Simulation summary

| Crystal | Space group | Theory | Mean atomic volume [Å3/atom] |
|---|---|---|---|
| rhombohedral Cl₆K₂LiNi | R-3m | r²SCAN+U | 23.4 |
| orthorhombic SnTi₆V | Amm2 | r2SCAN | 17.6 |